Calculated properties

1. Cd₃Hg₂Zn₂Te₇ (R3m): PET-OMat-S+D3(BJ) (machine-learned potential) enthalpy of formation -0.27 eV/atom
2. Na₂Sn₅Bi (I4/mmm): r²SCAN enthalpy of formation -0.06 eV/atom
3. NiCu (Pm3̄m): PET-OMat-S (machine-learned potential) enthalpy of formation 0.08 eV/atom
4. Bi2Te3-type In2Te3 (R-3m): r2SCAN+D3(BJ) (remark: doubtful: it includes the strain energy of another functional's geometry) enthalpy of formation -0.36 eV/atom; vs measured: In2Te3 (cubic, F-43m): formation enthalpy = -191.6 kJ/mol (298 K)